DFT results

compound, space group, case, functional, remark, result
MnFe3Pt2Co2, Amm2, -, PBEsol, -, formation enthalpy -0.05 eV/atom
CoCu₂Pt, P4mm, -, PET-OMat-S (machine-learned potential), -, Voigt–Reuss–Hill shear modulus 74.07 GPa; VRH-averaged elastic modulus E 194.1 GPa; elastic stiffness coefficient c11 290.9 GPa; elastic stiffness coefficient c12 98.31 GPa; elastic stiffness coefficient c13 144.6 GPa; elastic stiffness coefficient c33 193.6 GPa
O₃PV, -, "atomically thin sheet, untwisted bilayer, O over a subsurface O site of the other layer", HSE06, doubtful, largest on-site spin moment 2.327 Bohr magnetons
CCr₂N₃Ti₂, Cmmm, "superlattice, 1/1 stacking", LDA, doubtful: it includes the strain energy of another functional's geometry, formation enthalpy -1.17 eV/atom
tantalum(IV) sulfide, -, atomically thin sheet, LDA, -, formation enthalpy -1.23 eV/atom
BrClCsISn, Pmmm, "superlattice, 1/1 stacking", r2SCAN, -, me* 0.73 m₀
RuNiGeSi, Pm, -, PBE, -, average DOS within approximately ±0.4 eV of the Fermi level 0.351 states/eV per atom
ordered PtGe₀.₅Si₀.₅, Pmn2₁, -, PET-OMat-S (machine-learned potential), -, mean atomic volume 16.1 Å³/atom